Calculated properties

Task: estimate the r2SCAN+rVV10 with HSE06 band edges result for interstitial N in orthorhombic Sb2Se3 in Pnma (remark: a lower state may be missing).
Answer: transition level above valence band (+3/-1) 0.37 eV, transition level below conduction band (+3/-1) 1.04 eV, transition level above valence band (-1/-3) 1.00 eV and transition level below conduction band (-1/-3) 0.41 eV

Q: What does DFT (r2SCAN) give for an O atom (bonded to 1 In and 3 Zn; to 2 In and 2 Zn without the defect; 3.94 Å from the defect) at interstitial H (charge -1; as H on metal; nearest metals Zn at 1.7 Å, In at 1.9 Å, In at 2.8 Å, Zn at 2.8 Å and Zn at 2.9 Å) in a-In-Zn-O (cation ratio In:Zn = 1:5) (remark: such values missed their lab check; a learned potential made the glass; usually not the lowest form at this charge)?
A: The quadrupole coupling C_Q of ¹⁷O is -1.24 MHz and the field-gradient asymmetry η is 0.71.

Task: estimate the PBEsol ΔSCF on HSE06 geometries result for an O atom (bonded to 1 P at 1.65 Å and 1 Si at 1.66 Å with an angle of 147°; bonded to the added P; at the Si/SiO2 interface at the channel's lower face) at a Si dangling bond (backed by two Si and one O) with P in place of the Si (charge 0; 0.3 Å into the Si from the Si/SiO2 interface at the channel's lower face) in a stack of Si(001) channel with La-doped HfO₂/SiO₂ as gate dielectric (remark: atoms' shifts narrowly missed their lab check; one small model of the interface).
Answer: core-level O 1s binding-energy shift (relative to the same atom without the defect) 0.14 eV, initial-state part of the O 1s shift (relative to the same atom without the defect) 0.38 eV and final-state (screening) part of the O 1s shift (relative to the same atom without the defect) -0.24 eV

Q: What does r2SCAN with half a core hole give for an O atom (neighbours Ga at 1.81 Å (which has 4 O), Ga at 1.88 Å (4 O), Ga at 1.88 Å (5 O)) in a-Ga-Zn-O (cation ratio Ga:Zn = 5:1) (quenched sample no. 5, free of defects, convolved with a 1 eV broadening function, energies calibrated on the observed peak of ZnO) (remark: such values missed their lab check; a learned potential made the glass)?
A: The onset of the O K-edge absorption (where the cross-section reaches 0.25 Mb) is 533.32 eV, the centroid of the O K-edge absorption (over 528 to 548 eV) is 539.65 eV, the peak energy of the O K-edge absorption (1st of 2 peaks) is 536.3 eV and the peak energy of the O K-edge absorption (2nd of 2 peaks) is 538.3 eV.

Task: estimate the rev-vdW-DF2 result for substrate-free 1L h-BN with one adsorbed Zr atom (remark: not checked against measurements).
Answer: binding energy of the free neutral atom to the sheet (positive if bound) 1.12 eV

Task: estimate the LAK on r2SCAN geometries result for a Zn atom (bonded to 4 O; to 5 O without the defect; 2.87 Å from the defect) at an O vacancy holding one H (charge +1; as H on metal; the missing O was bonded to 2 Ga and 1 Zn; nearest metals Ga at 1.7 Å, Zn at 2.0 Å, Ga at 2.5 Å, Zn at 2.9 Å and Ga at 3.1 Å) in a-Ga-Zn-O (cation ratio Ga:Zn = 2:1) (remark: such values missed their lab check; a learned potential made the glass; includes a lasting rearrangement of the glass).
Answer: quadrupole coupling C_Q of ⁶⁷Zn 22.8 MHz

Q: What does DFT (r2SCAN) give for B diffusion along the Σ11 (113)[1-10] symmetric tilt grain boundary in fcc Cu (remark: this method missed its lab check)?
A: The migration barrier of the interstitial B (along [1-10]) is 1.70 eV and the migration barrier of the interstitial B (along [33-2]) is 1.70 eV.

Q: What does PBEsol ΔSCF on r2SCAN+rVV10 geometries give for an F atom (bonded to S, and to Zr of the surface) of intact adsorbed SF6 on bare m-ZrO₂(1̄11) surface (coverage = 0.75/nm2) (remark: not checked against measurements; less sure, as electrons probably drifted into a level that the hole pulls down)?
A: The core-level F 1s binding-energy shift (relative to F bonded to S in gaseous SF6) is -0.90 eV.

Q: What does PBEsol ΔSCF on r2SCAN geometries give for N on O's site next to N on O's site in Si2N2O in Cmc21 (charge +2, atom: O with 2 Si at 1.63 Å, 3.3 Å from the defect) (remark: such values missed their lab check)?
A: The core-level O 1s binding-energy shift (relative to the perfect crystal) is 1.12 eV.

Q: What does optB88-vdW on rev-vdW-DF2 geometries give for an ordered monolayer of the carboxylic acid C9H18O2 (R-COOH → RCOO* + H*, R = octyl, H* on a surface anion) on adsorbate-free rutile-type SnO₂(110) (3.11 molecules/nm², 2 per cell) (remark: not checked against measurements; sensitive to the slab's thickness)?
A: The reaction energy per molecule (from the uncoated surface and the gas, negative if favourable) is -3.25 eV.

Task: estimate the r2SCAN+rVV10//rev-vdW-DF2 result for the surface reaction N₂H₄(ads) + F(ads) → NH₂NH(ads) + HF(ads) on Pt(111) (remark: not checked against measurements).
Answer: reaction energy (each species adsorbed separately) -0.56 eV

Task: estimate the r2SCAN+rVV10//rev-vdW-DF2 result for SiH₂I adsorbed on the Si-terminated CoSi₂(111) surface pre-covered by 9.0 Cl nm⁻² (surface cell area 1.12 nm²) (remark: the same calculation in rev-vdW-DF2 missed its lab check on clean surfaces; the surface itself rearranges; the layer rearranges into a higher form than its reference, and a lower one may exist; may include a further rebuilding of the surface).
Answer: formation energy (against SiH4(g), HI(g) and H2(g)) -0.09 eV and change in adsorption energy from the clean surface (positive if weaker) 1.86 eV

Task: estimate the PBEsol ΔSCF on HSE06 geometries result for an O atom (bonded to 2 Si at 1.60 to 1.61 Å with an angle of 153°; 3.2 Å from the defect's centre; 2.8 Å into the amorphous Si4O5N2 from the interface) at a Si dangling bond (backed by three Si, a model of the Pb1 centre) with added F (charge 0; 0.4 Å into the Si from the interface) in a stack of Si(001)–Si₄O₅N₂ interface (remark: atoms' shifts narrowly missed their lab check; one small model of the interface).
Answer: core-level O 1s binding-energy shift (relative to the same atom without the defect) -0.08 eV, initial-state part of the O 1s shift (relative to the same atom without the defect) -0.18 eV and final-state (screening) part of the O 1s shift (relative to the same atom without the defect) 0.10 eV

Q: What does DD-RSH-CAM give for a P-on-Al substitution (PAl) in ordered Ga₀.₈₇₅Al₀.₁₂₅As in F4̄3m (alloy with an ordered atomic arrangement)?
A: The zero phonon line (electron capture at charge +2) is 0.97 eV, the relaxation energy (electron capture at charge +2) is 0.18 eV, the mean phonon energy (electron capture at charge +2) is 23 meV, the lower bound on the Huang Rhys factor (electron capture at charge +2) is 7.9, the classical barrier to nonradiative capture (electron capture at charge +2) is 0.88 eV and the emission peak if radiative (electron capture at charge +2) is 0.79 eV.

Q: What does ωB97M-V/SMD//B3LYP-D4 give for the third transition state in the aqueous cleavage of the Si-Si bond of Si(OH)3-Si(SiH3)3 (a cluster model of silicon) by water (3 further explicit waters, in pure water, associative path; at this point: 2 H transfers)?
A: The intrinsic atomic orbital charge on the central Si is 1.94 e and the intrinsic atomic orbital charge on the leaving Si is -0.38 e.

Q: What does r2SCAN+rVV10 give for the reaction O-H* + O-SiF3* → (O)2SiF2* + HF (later ligand exchange; following O-H* + SiF4 → O-SiF3* + HF; the grafted Si is bonded to one O of the surface) on amorphous SiO2 with 4.1 OH per nm² (1.45 nm² cell) (remark: not checked against measurements; one patch of a glass that a learned potential made)?
A: The reaction energy (to the separated products) is 0.81 eV, the reaction energy (to the adsorbed products, before desorption) is 0.38 eV and the desorption energy of the gaseous product is 0.43 eV.

Task: estimate the rev-vdW-DF2 result for NH₂ adsorbed on the MeCp-precovered Rh(111) surface (1.9 MeCp/nm²) (surface cell area 1.57 nm²) (remark: this method missed its lab check on clean surfaces).
Answer: formation energy (against NH3(g) and H2(g)) -0.31 eV

Task: estimate the DFT (r2SCAN) result for the •Si≡Si3 defect near the Al₂O₃/Si(001) interface (0.5 Å into the Si from interface 2, the lower (001) face of Si against Al2O3, total charge 0, reaction: Si• + NH3 → Si-NH2 + H) (remark: one path at one site in one model; the bonds that change differ from those named; not checked against measurements).
Answer: energy of the transition state relative to the neutral dangling bond alone and NH3 in the gas 0.54 eV

Q: What does r2SCAN+rVV10 give for an unsupported 5-cation-layer Hf₀.₅Zr₀.₅O₂ (111) slab cleaved from the centrosymmetric orthorhombic Pbcn phase (top and bottom each with 2 replacement(s) of one O by 2 F per 48 Å² cell, alternating atomic layers of Hf and Zr, (hkl) in the 4.9 × 5.7 × 5.2 Å setting) (remark: not checked against measurements)?
A: The mean bond length of O bound to 3 cations (at the face with the lower vacuum level) is 2.11 Å and the mean Bader charge of O bound to 3 cations (at the face with the lower vacuum level) is -1.34 e.

Q: What does DFT (r2SCAN) give for an O atom (neighbours Zn at 1.92 Å (which has 4 O), Zn at 2.07 Å (4 O), In at 2.11 Å (5 O), In at 2.43 Å (5 O); 2.37 Å from the defect) at interstitial H (charge -1; as H on metal; nearest metals In at 1.8 Å, In at 1.9 Å, Zn at 2.9 Å, Zn at 3.0 Å and Zn at 3.2 Å) in amorphous In-Zn oxide (In:Zn = 1:1) (remark: not checked against measurements; a learned potential made the glass; usually not the lowest form at this charge; without the cell's charged background, about 0.2 eV higher per unit of positive charge; with the core hole its sign may differ)?
A: The initial-state O 1s binding-energy shift (relative to its element's mean in the defect-free film) is -0.03 eV and the initial-state O 1s binding-energy shift (relative to the same atom without the defect) is -0.47 eV.

Task: estimate the r2SCAN-D4//ωB97X-D3(BJ) result for the bimolecular gas-phase O-transfer step from IrH(PF₃)₃ + N₂O to IrH(O)(PF₃)₃ + N₂ (remark: the same calculation in ωB97M-V missed its lab check on activation energies; strong spin-orbit coupling is left out; a far lower saddle may exist).
Answer: activation enthalpy at 298 K (from separated reactants, singlet path) 132.9 kJ/mol

Task: estimate the G0W0@ωB97X-D3(BJ)//ωB97X-D3(BJ) result for gaseous SiH3CH2SiH2Me (name: 1,3-disilabutane) (remark: not checked against measurements).
Answer: binding energy of occupied level 12 (counted from the highest, with levels of like energy grouped) 22.3 eV and binding energy of occupied level 13 (counted from the highest, with levels of like energy grouped) 22.9 eV

Task: estimate the DD-r2SCAN result for C on O's site in alpha-Al2O3 in R-3c (net spin 0 μB at charge +4 and 1 μB at charge +3) (remark: it has rearranged away from the named sites; the same atoms are lower as another defect; an unsure charge correction; such values missed their lab check).
Answer: vertical emission energy if radiative (electron capture at charge +4) 5.67 eV, vertical photoionization energy (electron release from charge +3) 9.58 eV, vertical emission energy if radiative (hole capture at charge +3) 0.57 eV and vertical photoionization energy (hole release from charge +4) 4.48 eV

Task: estimate the r2SCAN on r2SCAN+rVV10 geometries result for intact adsorbed HCOOH on unfunctionalized (0001) face of hexagonal La₂O₃ (coverage = 0.83/nm2) (remark: at best metastable, as a reacted form is lower; a bond of the surface opens).
Answer: shift of the vacuum level by the adsorbate (relative to the adsorbate-free surface) -0.06 eV